First-principles data

PdV2O6 (palladium vanadium oxide) (C2/c) by r2SCAN => stiffness matrix element C11 177 GPa, stiffness matrix element C12 72.4 GPa, stiffness matrix element C13 23.5 GPa, stiffness matrix element C22 71.0 GPa, stiffness matrix element C23 35.4 GPa, stiffness matrix element C33 110 GPa